DFT results

At the HISS level, InAl5AsSb5 in P3m1 (+3% biaxial strain in the (11-20) plane) (remark: without LO-TO splitting) shows an ω_max(Γ) of 351 1/cm. According to DFT-PBEsol, pyrite-type GeN2 in Pa-3 (+1.5% biaxial strain in the (001) plane) (remark: without LO-TO splitting) has an ω_max(Γ) of 975 1/cm. According to DFT-PBEsol, Zn5CdS4Se2 in P3m1 (remark: without LO-TO splitting) has an ω_max(Γ) of 338 1/cm. At the DFT-r2SCAN level, MoHf2 in Cmcm (+1% uniaxial strain along [010]) (remark: without LO-TO splitting) shows an ω_max(Γ) of 190 1/cm. According to PET-OMat-S (machine-learned potential), YHfGa6 in P4/mmm (remark: without LO-TO splitting) has an ω_max(Γ) of 204 1/cm. According to DFT-PBEsol, LaPtPdIn in R3m (remark: without LO-TO splitting) has an ω_max(Γ) of 178 1/cm. At the DFT-PBEsol level, CsCl-type RhMn (+0.8% biaxial strain in the (110) plane) (remark: without LO-TO splitting) shows an ω_max(Γ) of 232 1/cm. At the optB88-vdW level, Au2MgF8 in C2/m (remark: without LO-TO splitting) shows an ω_max(Γ) of 572 1/cm. According to DFT-PBEsol, ZrV2C2 in R-3m (remark: without LO-TO splitting) has an ω_max(Γ) of 617 1/cm. According to SevenNet-l3i5 (machine-learned potential), In7P6Sb in R3m (remark: without LO-TO splitting) has an ω_max(Γ) of 333 1/cm. According to PET-MAD-S 1.6 (machine-learned potential), HgBeZn2S2Se2 in P2 (+3% shear strain between [001] and [010]) (remark: without LO-TO splitting) has an ω_max(Γ) of 488 1/cm. According to DFT-PBEsol, AlGa3AsSb3 in Pmm2 (+2.4% biaxial strain in the (100) plane) (remark: without LO-TO splitting) has an ω_max(Γ) of 318 1/cm. According to SevenNet-0 (machine-learned potential), Ga5Al2As4Sb3 in R3m (-1.5% biaxial strain in the (10-10) plane, other dimensions held) (remark: without LO-TO splitting) has an ω_max(Γ) of 338 1/cm. According to DFT-r2SCAN, Al3GaAs2PSb in Pm (-0.5% biaxial strain in the (001) plane) (remark: without LO-TO splitting) has an ω_max(Γ) of 411 1/cm. At the DFT-r2SCAN level, Sn5S4Te in R-3m (on the lattice of Pb5S4Te) (remark: without LO-TO splitting) shows an ω_max(Γ) of 202 1/cm. At the DFT-PBEsol level, ZnLuPO in R-3m (-1.6% uniaxial strain along [1-100]) (remark: without LO-TO splitting) shows an ω_max(Γ) of 478 1/cm. At the DFT-PBEsol level, Sn2BaS3 in I4/mmm (remark: without LO-TO splitting) shows an ω_max(Γ) of 223 1/cm. At the PET-MAD-S 1.6 (machine-learned potential) level, ZnO in P63mc (+1% biaxial strain in the (11-20) plane, other dimensions held) (remark: without LO-TO splitting) shows an ω_max(Γ) of 547 1/cm. According to DFT-r2SCAN, In3HfN4 in Pm-3m (remark: without LO-TO splitting) has an ω_max(Γ) of 479 1/cm. According to DFT-r2SCAN, AlIn2P3 in Cmc21 (remark: without LO-TO splitting) has an ω_max(Γ) of 426 1/cm. At the DFT-HSE06 level, Mg2EuAs2 in P-3m1 (-1.5% biaxial strain in the (0001) plane, other dimensions held) (remark: without LO-TO splitting) shows an ω_max(Γ) of 286 1/cm. At the DFT-r2SCAN level, chalcopyrite BeSiN2 in I-42d (at 7.5 GPa) (remark: without LO-TO splitting) shows an ω_max(Γ) of 930 1/cm. According to DFT-r2SCAN, Cu3V in I4/mmm (on the lattice of VNi3) (remark: without LO-TO splitting) has an ω_max(Γ) of 336 1/cm. According to DFT-PBEsol, AgZr2Lu2 in I4/mmm (on the lattice of Sc2Zr2Ag) (remark: without LO-TO splitting) has an ω_max(Γ) of 188 1/cm. At the DFT-PBEsol level, InFe2Mn in Fm-3m (remark: without LO-TO splitting) shows an ω_max(Γ) of 265 1/cm. According to DFT-r2SCAN, HfSnSiGeO7 in P1 (-3.6% uniaxial strain along [001]) (remark: without LO-TO splitting) has an ω_max(Γ) of 949 1/cm. At the DFT-HSE06 level, In3Cu3SiSe8 in P-4 (remark: without LO-TO splitting) shows an ω_max(Γ) of 430 1/cm. At the DFT-r2SCAN level, zinc-blende MgSe in F-43m (at 0.5 GPa) (remark: without LO-TO splitting) shows an ω_max(Γ) of 278 1/cm. According to DFT-r2SCAN, Ga2InCo4Mn in Pmmm (remark: doubtful; without LO-TO splitting) has an ω_max(Γ) of 295 1/cm. According to r2SCAN+rVV10, MoOBr2I2 in C2/m (remark: without LO-TO splitting) has an ω_max(Γ) of 431 1/cm. At the PET-OMat-S (machine-learned potential) level, RhLa2 in R-3m (remark: without LO-TO splitting) shows an ω_max(Γ) of 126 1/cm. According to Stillinger-Weber (force field), CdHg2SeTe2 in I-4m2 (remark: without LO-TO splitting) has an ω_max(Γ) of 203 1/cm.